First-principles data

BiCa (space group P63/mmc), (0001) biaxial strain, ε = -1.6% | PET-OMat-S (machine-learned potential) (remark: without LO-TO splitting) | highest zone-center phonon: 178 cm-1
CLaNi2Sb (space group Cmcm) | PBEsol+DMFT | largest lasting moment of a d shell in the paramagnet: 0.048 μB | largest instantaneous moment of a d shell: 1.037 μB | mass enhancement of the quasiparticles: 1.178
Cu4LaY (space group F-43m), constrained to the LaYRu4 lattice | r²SCAN | density of states within about 0.2 eV of the Fermi level: 0.944 states/eV per atom | Drude plasma energy (mean over directions): 3.999 eV | resistivity times mean free path, ρλ (mean over directions): 10.48 10⁻¹⁶ Ω m²
CaGa2O4 (space group Fd-3m) | GGA-PBEsol | electron effective mass: 0.30 m_e
HfO2 (space group Pbcn), on the lattice of TiO2 | revM06 | calculated smallest direct gap: 8.569 eV [experiment: unstrained HfO2 (phase not stated): smallest direct gap = 5.9 eV]
SnZnZr6 (space group Pm-3) | r2SCAN+D3(BJ)+SOC | density of states within about 0.2 eV of the Fermi level: 1.048 states/eV per atom
BeCd4MgSe2Te4 (space group C2), ε_[010] = +1%, uniaxial | r²SCAN | volume: 30.3 Å³/atom
HfMnGe (space group P-62m) | optB88-vdW (remark: doubtful: it includes the strain energy of another functional's geometry) | formation energy: -0.48 eV/atom
InGa5As6 (space group P3m1) | r²SCAN | electron effective mass: 0.04 m_e
sodium hexafluorobismuthate (NaBiF6) (space group P312) | PET-MAD-S 1.6 (machine-learned potential) | lowest optical phonon at the zone centre (negative if imaginary): 79.13 cm⁻¹
Cs2I4Se (space group I4/mmm) | PET-MAD-S 1.6 (machine-learned potential) (remark: without LO-TO splitting) | highest zone-center phonon: 137 cm-1
gallium antimonide (GaSb) (space group Pa-3) | PET-MAD-S 1.6 (machine-learned potential) | volume: 26.6 Å³/atom
FrScSe2 (space group R-3m), constrained to the FrLuSe2 lattice | r²SCAN | mean distance to the nearest neighbour: 3.030 Å | mean distance from the Sc site to its 6 nearest neighbours: 2.805 Å
Al2Ga3P3Sb2 (space group R3m) | r²SCAN | volume: 23.7 Å³/atom
F2LiMn3S4 (space group P-3m1), ε_[11-20] = +2%, uniaxial | r2SCAN+rVV10 | magnetic moment: 1.20 μB/atom
Si2TiZr (space group C2/m) | GGA-PBEsol | density of states within about 0.2 eV of the Fermi level: 0.536 states/eV per atom | mean Fermi velocity: 4.413 10⁵ m/s | Drude plasma energy (mean over directions): 5.274 eV | resistivity times mean free path, ρλ (mean over directions): 10.67 10⁻¹⁶ Ω m²